DFT results

formula  space group  system  theory  remark  result
NiHfAs2  -  (100) film, about 10 Å thick (on the ordered crystal's own axes), with Sb for the outermost As  HSE  -  E_vac − E_F 4.3 eV
monoclinic Zr7CN6  No. 12  neutral N vacancy defect (site 2 of 3), 42-atom cell, from the pure elements  optB88-vdW  doubtful: it includes the strain energy of another functional's geometry  formation enthalpy 3.9 eV